(001)-cut slab of alpha-PbO2-type GeO2 (Pbcn) with 4 cationic layers and vacuum on both sides, indexed on a 4.3 × 5.3 × 4.8 Å cell, bare
functional: r2SCAN+rVV10
remark: not checked against measurements; it may have no barrier to the lower form; only metastable
mean effective coordination number CN_eff for cation plane 1 from the top surface and its counterpart from the bottom surface: 4.0
mean effective coordination number CN_eff for cation plane 2 from the top surface and its counterpart from the bottom surface: 5.85

pristine p(2×2)-reconstructed Si(100) with buckled dimers, N atom (bonded to H and 2 C, and to Si of the surface) of intact adsorbed HNMe2, coverage 0.85 per nm²
functional: PBEsol ΔSCF on r2SCAN+rVV10 geometries
N 1s core-electron binding energy (CEBE) from the adsorbate-free substrate's vacuum level on a scale anchored to one measured line: 406.31 eV

an O vacancy with added N near the interface of amorphous Al2O3 on amorphous InGaZn4O7, 0.7 Å into the amorphous Al2O3 from interface 1
functional: HISS
remark: one site in one model; shallow levels aren't counted
thermodynamically stable charge state with EF at the valence band maximum of amorphous InGaZn4O7: 1 e
stable defect charge for the Fermi level at the bottom of the conduction band of amorphous InGaZn4O7: -1 e

amorphous In-Ga-Zn oxide (In:Ga:Zn = 1:3:2), O atom (bonded to 1 In, 1 Ga and 1 Zn; 2.90 Å from the defect) at an O vacancy holding one H (charge -1; as H on metal; the missing O was bonded to 2 In, 1 Ga and 1 Zn; nearest metals Ga at 1.8 Å, In at 1.9 Å, Zn at 2.6 Å, In at 3.0 Å and Ga at 3.6 Å)
functional: HSE06 on r2SCAN geometries
remark: such values missed their lab check; a learned potential made the glass; it may ionize in a larger cell; metals trap two of the electrons, and in HSE06 such forms are almost never as stable as charge +1
C_Q(¹⁷O): 5.43 MHz

inward O diffusion at Ru(0001), 1.7 O atoms/nm², from its most stable site on the surface to that up to 2.15 Å deep
functional: RPBE + harmonic transition-state theory on rescaled rev-vdW-DF2 geometries and vibrations
log10 of the rate coefficient in 1/s at 200 °C: -30.9
log10 of the rate coefficient in 1/s at 300 °C: -23.3
log10 of the rate coefficient in 1/s at 400 °C: -17.9

an adlayer of OH on Al-terminated RuAl(100), 1.07 nm² cell
functional: optB88-vdW//rev-vdW-DF2
remark: not checked against measurements; at best metastable in rev-vdW-DF2; lies above a mixture of thinner and denser layers in rev-vdW-DF2
mean reaction energy per adsorbate for forming the adlayer from H2O(g) and H2(g), at 15.8 nm⁻²: -1.17 eV

amorphous InGaZnO4 with a low mass density of 4.75 g cm⁻³, In atom (neighbours O at 2.05, 2.06, 2.07 and 2.11 Å; nearest metal Ga at 2.89 Å; 2.97 Å from the defect) at an O vacancy (charge +2; the missing O was bonded to 2 In and 2 Zn; nearest metals Zn at 1.9 Å, Zn at 2.3 Å, In at 2.3 Å, In at 3.0 Å and Zn at 3.3 Å)
functional: HSE06 ΔSCF on r2SCAN geometries
remark: not checked against measurements; a learned potential made the glass; the structure isn't a minimum in HSE06; includes a lasting rearrangement of the glass; without the cell's charged background, about 0.2 eV higher per unit of positive charge
XPS chemical shift ΔEb of the In 3d level relative to its mean in the defect-free film: 0.09 eV

pair of neutral Al and Cr atoms in vacuum, lowest electronic state found, head-on collision, by centre-of-mass energy
functional: scalar-relativistic PBE0
remark: not checked against measurements
classical turning point at 1 eV: 1.926 Å
classical turning point at 3 eV: 1.743 Å
classical turning point at 10 eV: 1.446 Å
classical turning point at 30 eV: 1.171 Å
classical turning point at 100 eV: 0.908 Å
classical turning point at 300 eV: 0.656 Å

gas-phase DI channel e⁻ + GeCl2(NH3) → 2e⁻ + GeCl(NH3)⁺ + Cl
functional: PBE0-D3(BJ)//ωB97X-D3(BJ)
remark: not checked against measurements
0 K thermochemical threshold energy: 10.44 eV

the reaction SiHOH* → OH* + SiH* on Mo(111)
functional: rev-vdW-DF2
O–Si distance in the transition state, breaking bond: 2.49 Å
modulus of the imaginary harmonic frequency of the transition structure on a rigid slab: 173 1/cm
q_ads(TS), net Bader charge: -0.90 e
change in forward activation energy on including zero-point energy: -0.06 eV

β-Ga2O3 (C2/m) with H on 1.67% of the O sites (9.5×10²⁰ cm⁻³), periodic array of neutral dopants, site beside 3 Ga (1 of them tetrahedral), at the undoped r2SCAN lattice, site symmetry m
functional: r²SCAN
remark: the same calculation in HSE06 missed its lab check; another form is close in energy, and other methods may prefer it
change in the electron optical mass on including SOC (rigid bands of the undoped host filled with as many electrons): 0.0 %

amorphous In-Zn oxide (In:Zn = 1:2), O atom (bonded to 3 In and 1 Zn; 3.27 Å from the defect) at an O vacancy (charge +2; the missing O was bonded to 4 In; nearest metals In at 2.1 Å, In at 2.2 Å, In at 2.4 Å, In at 2.8 Å and Zn at 3.0 Å)
functional: r²SCAN
remark: such values missed their lab check; a learned potential made the glass; includes a lasting rearrangement of the glass
C_Q(¹⁷O): 2.60 MHz
asymmetry parameter η of the electric field gradient tensor: 0.70

Pca2₁ HfO2 with 6.25% La on cation sites, compensated by vacancies on 1.56% of O sites, stress-free, one quasi-random Hf30La2O63 cell
functional: PBEsol
mean static k value at fixed strain: 23.3
low-frequency dielectric constant along [100], the long axis, at constant strain: 20.9
κ along b (static, fixed strain): 25.0
static k value along the polar c axis at fixed strain: 24.0

monoclinic hafnia [P21/c], (Si_{Hf}–O_{i}) defect complex, charge -1, spin 1/2, about C1 symmetry, nucleus: Hf with 7 O at 2.04 to 2.27 Å, 2.14 Å from the atom with the most spin
functional: HSE06
remark: this charge is never the stable one; the isotropic part lacks core polarization
A_iso(¹⁷⁷Hf): -9.06 MHz
dipolar ¹⁷⁷Hf hyperfine coupling constant T (A∥ = a_iso + 2T): -0.55 MHz

single Ir adatom at a B-type step on Ir(111) with 50% Ni in the edge row, at every other site
functional: transition-state theory on RPBE with PBEsol's prefactor
remark: the same calculation in r2SCAN+rVV10 missed its lab check on barriers; the adatom is metastable, as it's lower once it enters or rearranges the surface; the added element's arrangement is assumed; the prefactor is assumed, and may be tenfold off
exchange rate per path for step descent at 25 °C: 69000 s⁻¹
exchange rate per path for step descent at 100 °C: 2.3e+06 s⁻¹
exchange rate per path for step descent at 250 °C: 1.3e+08 s⁻¹
exchange rate per path for step descent at 400 °C: 1.2e+09 s⁻¹

product complex for the gas-phase ligand-exchange reaction WCl6 + AlH(CH3)2 → WHCl5 + Al(CH3)2Cl, singlet
functional: ωB97X-D3(BJ)
ΔS with respect to the free reactants at 298 K and 1 bar: -145.0 J/(mol K)
Cl–Al bond length (additional bond between the reactants): 2.42 Å
Mayer bond order of the additional Cl–Al bond between the two reactants: 0.45
total Hirshfeld charge of the reactant 1 fragment: 0.01 e

TiO2 (anatase, 8 f.u.) with B on 1 of the Ti sites and F on 1 of the O sites, lowest arrangement found, stress-free, space group P1, the ideal anatase cell's axes a ≤ b, single domain at 0 K and fixed strain
functional: r2SCAN+rVV10 with PBEsol's Born charges and ε∞
remark: this method missed its lab check; the cell is polar, so this may be a frozen ferroelectric's response
mean static dielectric constant ε0: 35.9
εs along a: 47.4
static κ along the b axis: 35.6
εc(0): 24.8

Si-O bond-breaking step in wet etching of SiO2 (modeled by the Si(OH)3-OSi(OH)3 cluster) by liquid water, 4 further explicit waters, in pure water, associative path
functional: LC-ωPBE-D3(BJ)/SMD//B3LYP-D4
remark: this method missed its lab check
Gibbs free energy of the reactant complex relative to the separated reactants at 25 °C: 6.4 kJ/mol
free energy of the adduct intermediate relative to the isolated reactants at 25 °C: 78.5 kJ/mol
Gibbs free energy of the product complex relative to the separated reactants at 25 °C: 24.3 kJ/mol

amorphous In-Ga-Zn oxide (In:Ga:Zn = 1:1:2), O atom (neighbours Ga at 1.81 Å (which has 4 O), Zn at 2.04 Å (4 O), Zn at 2.14 Å (4 O), In at 2.15 Å (6 O); 2.49 Å from the defect) at interstitial H (charge -1; as H on metal; nearest metals Zn at 1.7 Å, Zn at 1.7 Å, Ga at 2.5 Å, Zn at 3.0 Å and Ga at 3.2 Å)
functional: r²SCAN
remark: such values missed their lab check; a learned potential made the glass; usually not the lowest form at this charge; the sign means little, as η is near 1
C_Q(¹⁷O): -3.98 MHz
asymmetry parameter η of the electric field gradient tensor: 0.99

germanium [Fd-3m], Si substituting for Ge at the 30° Shockley partial, Burgers vector 1/6⟨112⟩, line along ⟨110⟩, glide plane (111), core structure: glide set, with its core atoms paired along the line, one defect per 16.1 Å of line
functional: HSE06 on r2SCAN geometries
remark: the same calculation in r2SCAN missed its lab check in Si; an electronic state is unsure
binding energy to the dislocation (positive = attractive) at a Fermi level 0.11 eV above the VBM: 0.06 eV
binding energy to the dislocation (positive = attractive) at a Fermi level 0.61 eV above the VBM: 0.06 eV

gas-phase reaction AlH2(CH3) → AlH(CH3) + H
functional: CCSD(T)//PBE0-D3(BJ)
remark: not checked against measurements
ΔH_rxn at 298 K: 356.1 kJ/mol

fluorinated monoclinic ZrO2(-111) surface at a F coverage of 18.0 nm⁻², ligand transfer F* + SiCl2(CH3)2 → Cl* + SiFCl(CH3)2, which hands Cl to a top Zr atom (originally bonded to 5 F and 3 O), 1.33 nm² cell
functional: rev-vdW-DF2//r2SCAN+rVV10
remark: r2SCAN+rVV10 missed its lab check on barriers; the product has a lower form; the starting site has a lower form; the surface is metastable, as it has a lower form
overall activation energy with desorption included, taken as the largest climb from any state to a later one: 1.22 eV

O-deficient site (V_O) with added F close to the a-Al2O3/a-In3GaZn2O8 interface, 6.7 Å into the amorphous In3GaZn2O8 from interface 2
functional: HSE06
remark: one site in one model; the defect moves or rebonds away from this site; a lower structure may be missing; not checked against measurements
detachment energy of fluorine as a free atom when the Fermi level lies at the valence band edge of amorphous In3GaZn2O8: 1.08 eV
detachment energy of fluorine as a free atom when the Fermi level lies at midgap of amorphous In3GaZn2O8: 2.21 eV
E_bind of F (isolated-atom reference, positive = stable against loss of the atom), EF at the amorphous In3GaZn2O8 CBM: 3.34 eV

SiO2 on the polar faces of 4H-SiC (model 3), Si atom (bonded to 4 O at 1.59 to 1.62 Å; 4.3 Å into the amorphous SiO2 from the interface at the Si face (0001) of 4H-SiC) in a stack
functional: HSE06 ΔSCF
remark: atoms' shifts narrowly missed their lab check; one small model of the interface; the frozen core made Si's shifts 12% too large in test molecules; includes this model's interface dipole
Si 2p binding energy shift relative to the average inside the 4H-SiC: 2.63 eV